DFT results

| Crystal | Case | Functional | Remark | Result |
|---|---|---|---|---|
| amorphous In-Ga oxide (In:Ga = 1:2) | Ga atom (neighbours O at 1.85, 1.89 and 1.94 Å; H at 1.56 Å; nearest metal In at 3.02 Å; 1.56 Å from the defect) at an O vacancy holding one H (charge +1; as H on metal; the missing O was bonded to 3 Ga; nearest metals Ga at 1.6 Å, Ga at 2.8 Å, Ga at 2.9 Å, In at 3.1 Å and Ga at 3.5 Å) | LAK on r2SCAN geometries | such values missed their lab check; a learned potential made the glass | NQCC C_Q for Ga-71 29.9 MHz; electric-field-gradient (EFG) asymmetry η 0.73 |
| amorphous In-Ga oxide (In:Ga = 1:5) | Ga atom (bonded to 5 O at 1.90 to 2.06 Å), defect-free, quenched sample 7 | r2SCAN with semicore states | such values missed their lab check; a learned potential made the glass | NQCC C_Q for Ga-71 13.9 MHz |
| amorphous oxide of Ga and Zn in the atomic ratio 5:1 | Ga atom (neighbours O at 1.85, 1.87 and 1.92 Å; H at 1.60 Å; nearest metal Ga at 2.80 Å; 1.6 Å from the defect) at an O vacancy holding one H (charge -1; as H on metal; the missing O was bonded to 3 Ga; nearest metals Ga at 1.5 Å, Ga at 1.5 Å, Ga at 1.8 Å, Ga at 3.3 Å and Ga at 3.5 Å) | DFT-r2SCAN | such values missed their lab check; a learned potential made the glass; metals trap two of the electrons | NQCC C_Q for Ga-71 -25.2 MHz; electric-field-gradient (EFG) asymmetry η 0.52 |
| a-Ga2O3 | Ga atom (bonded to 4 O; 4.00 Å from the defect) at interstitial H (charge +1; as a hydroxyl; nearest metals Ga at 2.3 Å, Ga at 2.3 Å, Ga at 2.5 Å, Ga at 2.5 Å and Ga at 3.1 Å) | HSE06 on r2SCAN geometries | such values missed their lab check; a learned potential made the glass; the sign means little, as η is near 1 | NQCC C_Q for Ga-71 -14.3 MHz |
| amorphous oxide of Ga and Zn in the atomic ratio 2:1 | Ga atom (bonded to 4 O; 3.34 Å from the defect) at an O vacancy with one H 2.2 Å away (charge -1; as H on metal; the missing O was bonded to 2 Ga and 1 Zn; the metals nearest to the vacant site are Ga at 1.2 Å, Zn at 1.9 Å, Ga at 2.4 Å, Ga at 2.7 Å and Zn at 3.1 Å) | LAK on r2SCAN geometries | such values missed their lab check; a learned potential made the glass; metals trap two of the electrons | NQCC C_Q for Ga-71 22.4 MHz |